Computed values

compound & symmetry & case & method & remark & result & experiment \\
\hline
orthorhombic Ba1 Mg1 O2 & Cmcm, #63 & - & DFT (PBEsol) & - & direction-averaged optical dielectric constant 3.946; directionally averaged lattice thermal conductivity κ_L at 300 K 5.448 W m-1 K-1; average κ_L at 300 K (isotopically pure) 5.499 W m-1 K-1; n_∞ (orientational average) 1.986 & - \\
trigonal Al1 Ga7 N8 & P3m1, #156 & - & PET-OMat-S (machine-learned potential) & - & E_mix (ref. AlN and GaN, both P63mc) 2.215 meV/atom & - \\
tetragonal Ag1 Al1 Mg2 O4 & I-42m, #121 & - & PET-OMat-S (machine-learned potential) & - & G_H 37.67 GPa; Young's modulus (Voigt–Reuss–Hill average) 101.7 GPa; elastic constant C11 156.2 GPa; elastic constant C12 96.84 GPa; elastic constant C13 100.1 GPa; elastic constant C33 120.8 GPa & - \\
tetragonal Mg1 Sn1 Zr2 & I4/mmm, #139 & - & r2SCAN meta-GGA & - & electronic density of states near the Fermi level (within about 0.2 eV) 0.559 states/eV per atom; average v_F 4.509 10⁵ m/s; unscreened plasma energy averaged over polarisation directions 3.998 eV; basal-plane Drude plasma energy ħω_p 4.596 eV; unscreened plasma frequency along c 2.393 eV; orientation-averaged ρλ product 16.33 10⁻¹⁶ Ω m² & - \\
tetragonal Au2 Cu1 Ti1 & P4/mmm, #123 & - & PET-OMat-S (machine-learned potential) & - & G_H 31.11 GPa; Young's modulus (Voigt–Reuss–Hill average) 86.85 GPa; elastic constant C11 155.3 GPa; elastic constant C12 124.9 GPa; elastic constant C13 135.9 GPa; elastic constant C33 145.3 GPa & - \\
tetragonal Cu1 Nb1 & P4/mmm, #123 & - & PET-OMat-S (machine-learned potential) & - & compression modulus 138 GPa & - \\
YFeAl2 & Cmcm & - & DFT (PBEsol) & - & lowest optical phonon frequency at Γ (imaginary shown as negative) 107.8 1/cm & - \\
Al2SSeTe & Cm & - & DD-RSH-CAM & - & calculated lowest direct band-gap energy E_dir 2.642 eV & - \\
monoclinic Au1 In1 Pd1 & C2/m, #12 & - & DFT (PBEsol) & - & electronic density of states near the Fermi level (within about 0.2 eV) 0.380 states/eV per atom; G_H 18.15 GPa; Young's modulus (Voigt–Reuss–Hill average) 52.27 GPa; unscreened plasma energy averaged over polarisation directions 7.161 eV; orientation-averaged ρλ product 9.244 10⁻¹⁶ Ω m²; Poisson's ratio (Voigt–Reuss–Hill average) 0.440 & - \\
NiCu & Pmma & - & PBEsol+SOC & - & electronic density of states near the Fermi level (within about 0.2 eV) 1.254 states/eV per atom & - \\
orthorhombic Al2 Cr1 Ga2 & Fmmm, #69 & - & HSE06 hybrid DFT & - & Debye temperature from elastic wave velocities 511.1 K & - \\
tetragonal Ba1 In2 Sb1 & P4mm, #99 & - & PET-OMat-S (machine-learned potential) & - & elastic constant C44 16.81 GPa; Poisson's ratio (Voigt–Reuss–Hill average) 0.245; isotropic aggregate V_P 2.642 km/s; S-wave velocity of the polycrystalline material 1.534 km/s; Debye temperature from elastic wave velocities 155.4 K & - \\
cubic KTaO3 & - & +1% axial strain in the [110] direction & HSE06 hybrid DFT & - & calculated bandgap 3.46 eV & KTaO3 (Pm-3m): band gap 3.5 eV (n-type) \\
monoclinic B6 Mo2 Ta3 W1 & C2, #5 & - & DFT-LDA & - & electronic density of states near the Fermi level (within about 0.4 eV) 0.335 states/eV per atom & - \\
1:2 ordered perovskite Ba3MgTa2O9 & - & - & G0W0+BSE & - & binding energy of the lowest zero-momentum exciton 0.682 eV; index of refraction at 589 nm (excitons included) 2.162 & - \\
tetragonal Ag1 Al1 Cd2 Te4 & I-42m, #121 & - & DFT (PBEsol) & - & Debye temperature from elastic wave velocities 175.1 K & - \\
tetragonal Pd5 Sb1 Sc1 & P4/mmm, #123 & - & DFT (PBEsol) & - & E_form -0.70 eV atom⁻¹ & - \\
orthorhombic Mg1 S3 Zn2 & Pmn21, #31 & - & DFT (PBEsol) & without LO-TO splitting & highest phonon wavenumber at q = 0 (without LO–TO splitting) 375 1/cm & - \\
rhombohedral Br1 Cs1 I1 K1 & R3m, #160 & ε = +2% along [0001], all other strain components zero & HSE06 hybrid DFT & - & calculated bandgap 4.70 eV & - \\
wurtzite-derived Mg2PN3 & - & - & DFT (PBEsol) & - & lowest optical phonon frequency at Γ (imaginary shown as negative) 231.6 1/cm; directionally averaged lattice thermal conductivity κ_L at 300 K 25.39 W m-1 K-1; average κ_L at 300 K (isotopically pure) 26.02 W m-1 K-1 & - \\
tetragonal Ag4 S4 Ti1 & I-42m, #121 & - & r2SCAN meta-GGA & - & volume per atom 21.7 Å^3/atom & - \\
chalcopyrite AgGaS2 & I-42d & -1.5% biaxial strain in the (110) plane & DFT (PBEsol) & - & strain energy 3.366 meV/atom; average in-plane normal stress (+ tensile, − compressive) -1.717 GPa & - \\
tetragonal Cu1 Mo1 Ti1 & P4/nmm, #129 & - & r2SCAN meta-GGA & - & electronic density of states near the Fermi level (within about 0.2 eV) 0.491 states/eV per atom; unscreened plasma energy averaged over polarisation directions 4.609 eV; basal-plane Drude plasma energy ħω_p 4.976 eV; unscreened plasma frequency along c 3.768 eV; orientation-averaged ρλ product 11.58 10⁻¹⁶ Ω m²; ρλ perpendicular to the c-axis 10.04 10⁻¹⁶ Ω m² & - \\
rhombohedral Li2 Rb1 Sb1 & R-3m, #166 & - & DFT (PBEsol) & - & calculated lowest direct band-gap energy E_dir 0.528 eV & - \\
Cu3Al & I4/mmm & - & PET-OMAD-S (machine-learned potential) & without LO-TO splitting & highest phonon wavenumber at q = 0 (without LO–TO splitting) 280 1/cm & - \\
Sc3Sb2S & Immm & on the lattice of Sc3As2S & r2SCAN meta-GGA & - & lowest optical phonon frequency at Γ (imaginary shown as negative) 62.77 1/cm & - \\
rhombohedral Al1 As1 In1 P1 & R3m, #160 & ε_biax = -0.5% in the (0001) plane & MS2 & - & strain energy 0.617 meV/atom; average in-plane normal stress (+ tensile, − compressive) -0.817 GPa & - \\
CdSnPAs & I212121 & -2% biaxial strain in the (100) plane & r2SCAN meta-GGA & - & lowest optical phonon frequency at Γ (imaginary shown as negative) 48.22 1/cm & - \\
trigonal Mo1 Ta1 W4 & P-3m1, #164 & - & PBEsol+DMFT & - & largest lasting magnetic moment of any d shell in the paramagnetic regime 0.000 Bohr magnetons; maximum instantaneous local moment of a d shell 1.716 Bohr magnetons; effective mass enhancement 1.017 & - \\
orthorhombic Ge1 Te2 & Pbcn, #60 & shear strain of +2.25% between the [100] and [001] directions & DFT-LDA & - & strain energy 0.979 meV/atom; shear stress σ_s 0.505 GPa & - \\
CaMoS4 & I41/a & - & DFT (PBEsol) & - & compression modulus 43 GPa & - \\
TaMo2C3 & P-6m2 & - & DFT (PBEsol) & - & electronic density of states near the Fermi level (within about 0.4 eV) 0.399 states/eV per atom & - \\